First-principles data

We ran DFT-PBEsol on HgCd₂Se₃ [P3m1] and found that its elastic constant C44 is 12.76 GPa, its VRH Poisson's ratio is 0.371, its polycrystalline longitudinal elastic wave velocity vl is 3.337 km s⁻¹, its speed of sound (shear waves, polycrystal) is 1.510 km s⁻¹ and its Debye temperature (elastic) is 166.0 K.

When GaInMn₆C₂ [P4/mmm] is calculated with MACE-MPA-0 (machine-learned potential), the elastic constant C44 is 85.36 GPa.

When FeCoO3 [R-3] is calculated with PET-OMat-S (machine-learned potential), the elastic constant C44 is 110.0 GPa, the VRH Poisson's ratio is 0.278, the polycrystalline longitudinal elastic wave velocity vl is 7.572 km s⁻¹, the speed of sound (shear waves, polycrystal) is 4.198 km s⁻¹ and the Debye temperature (elastic) is 655.4 K.

Measurements on Na (Im-3m) find a C44 of 4.2 GPa (bcc) and a Poisson's ratio of 0.315 (bcc, 90 K). When body-centered cubic Na is calculated with DFT-PBE, the elastic constant C44 is 6.24 GPa and the VRH Poisson's ratio is 0.342.